Task: estimate the HSE06 result for the Al-for-Si substitution in the near-interface region of SiO2 on polar-oriented 4H-SiC (0.6 Å into the 4H-SiC from interface 1, the Si face, (0001), of 4H-SiC against SiO2, at a site bonded to 3 C + 1 O) (remark: one site in one model; shallow levels aren't counted).
Answer: stable charge with the Fermi level at the VBM of 4H-SiC 0.00 e and stable charge with the Fermi level at the CBM of 4H-SiC -1 e